Task: estimate the DFT-r2SCAN result for SrTl2As2 (R-3m).
Answer: mass density 7.088 g/cc, average nearest-neighbor distance ⟨dNN⟩ 2.874 Å, cell parameter a 4.376 Å, length of lattice vector c 27.39 Å and average distance from the Tl site to its 4 nearest neighbors 2.816 Å

Q: What does DFT-HSE06 give for Ni3Pt2CoSi6 (P4mm, #99)?
A: The electronic density of states near the Fermi level (within about 0.4 eV) is 0.130 states/eV per atom.

Task: estimate the HSE12s result for CuUP2 (I4/mmm, #139) ((001) biaxial strain, ε∥ = +4.5%, ε⊥ = 0).
Answer: electronic density of states near the Fermi level (within about 0.2 eV) 0.194 states/eV per atom, spin polarization P close to the Fermi level 18.90 % and maximum local spin moment 1.899 μ_B

Task: estimate the DFT-r2SCAN result for In3B3As4Sb2 (P3m1, #156).
Answer: formation enthalpy 0.3 eV per atom